Computed values

With r²SCAN, we obtain for Ba4PtP in C2/c a heat of formation of -0.81 eV per atom.
With r²SCAN+SOC, we obtain for Hf5NbRu6 in Immm (remark: doubtful: it includes the strain energy of another functional's geometry) a heat of formation of -0.76 eV per atom.
Calculations on rhombohedral PdSr₂Zn in R3m with r²SCAN yield a heat of formation of -0.48 eV per atom.
With r²SCAN, we obtain for Ti4WCo3 in P4/mmm a heat of formation of -0.20 eV per atom.
With r²SCAN, we obtain for FeNiZn2 in P4/mmm a heat of formation of -0.11 eV per atom.
With PET-OMat-S (machine-learned potential), we obtain for hexagonal Nb₂RhV₃ in P6₃/mmc a heat of formation of -0.23 eV per atom.
With MS-B86bl, we obtain for a sheet of monoclinic Bi₂GaSbTe₆ in Pm (1 layer) (remark: doubtful: it includes the strain energy of another functional's geometry) a heat of formation of -0.16 eV per atom.
With MS2, we obtain for cubic Pd₇Te in Fm3̄m a heat of formation of -0.16 eV per atom.
With r²SCAN, we obtain for hexagonal AlZr₅ in P6̄2m a heat of formation of -0.15 eV per atom.
With BEEF-vdW, we obtain for cubic CoMgRuSi in F4̄3m (remark: doubtful: it includes the strain energy of another functional's geometry) a heat of formation of -0.32 eV per atom.
Calculations on orthorhombic CrInS₃ in Cmc2₁ with r²SCAN (remark: doubtful: it includes the strain energy of another functional's geometry) yield a heat of formation of -0.86 eV per atom.
With LDA, we obtain for Hf4Te3Se in C2 (remark: doubtful: it includes the strain energy of another functional's geometry) a heat of formation of -0.85 eV per atom.
With r²SCAN, we obtain for Ca4Cu in P-421c a heat of formation of 0.03 eV per atom.
With vdW-DF-cx, we obtain for rhombohedral Al₆N₅P in R3 (remark: doubtful: it includes the strain energy of another functional's geometry) a heat of formation of -1.22 eV per atom.
With LDA, we obtain for cubic Mn₂NbZr in Fm3̄m (remark: doubtful: it includes the strain energy of another functional's geometry) a heat of formation of -0.08 eV per atom.
Calculations on cubic AlAu₄Ga₃Zr₄ in P4̄3m with MACE-MPA-0 (machine-learned potential) yield a heat of formation of -0.47 eV per atom.
Calculations on Pt12Ni3Cu in P4/mmm with MACE-MPA-0 (machine-learned potential) yield a heat of formation of -0.07 eV per atom.
Calculations on tetragonal Br₂HTl in I4/mcm with LDA (remark: doubtful: it includes the strain energy of another functional's geometry) yield a heat of formation of -0.74 eV per atom.
With PET-MAD-S 1.6 (machine-learned potential), we obtain for trigonal Ag₆Ca₂Zn in P3̄m1 a heat of formation of -0.20 eV per atom.
Calculations on rhombohedral C₈Si₇Sn in R3m with PBEsol yield a heat of formation of -0.07 eV per atom.
With PBEsol, we obtain for trigonal C₂N₅Nb₄Ta₃ in P3m1 a heat of formation of -1.05 eV per atom.
With HSE06, we obtain for rhombohedral Al₉Co₂Ni₄ in R3 (remark: doubtful: it includes the strain energy of another functional's geometry) a heat of formation of -0.54 eV per atom.
With HSE06, we obtain for monoclinic NiPdSb₄ in P2₁/c a heat of formation of -0.34 eV per atom.
Calculations on orthorhombic Bi₂O₅Sn in Cmc2₁ with PBEsol yield a heat of formation of -1.39 eV per atom.
Calculations on rhombohedral sodium azide in R3̄m with TM (remark: doubtful: it includes the strain energy of another functional's geometry) yield a heat of formation of -0.09 eV per atom. Measurements on it find a formation enthalpy of 5.1 kcal/mol, or 0.0553 eV/atom.
With LDA, we obtain for CsAuTeSe2 in C2/c (remark: doubtful: it includes the strain energy of another functional's geometry) a heat of formation of -0.39 eV per atom.
Calculations on cubic Mo₄NiRh₃Ti₈ in Pm3̄m with PBEsol yield a heat of formation of -0.47 eV per atom.
Calculations on rhombohedral Cd₃Te₇Zn₄ in R3m with BLYP (remark: doubtful: it includes the strain energy of another functional's geometry) yield a heat of formation of -0.46 eV per atom.
Calculations on monoclinic Ba₂CuIrO₂S₄ in C2/m with MACE-MPA-0 (machine-learned potential) yield a heat of formation of -1.16 eV per atom.
With PBEsol, we obtain for In3GaAs4 in P3m1 a heat of formation of -0.19 eV per atom.
With SevenNet-0 (machine-learned potential), we obtain for monoclinic HfO₆Si₂ in C2/c a heat of formation of -3.07 eV per atom.
Calculations on CsRbCuAuCl6 in I-4m2 with PBEsol+D3(BJ) yield a heat of formation of -1.32 eV per atom.